Simulation summary

At the r²SCAN level, Pb2Zn5S5Te2 (R3m) (on the lattice of Cd2Zn5S5Te2) shows a nearest-neighbor distance averaged over all atoms of 2.405 Å and an average distance from the Pb site to its 4 nearest neighbors of 2.732 Å.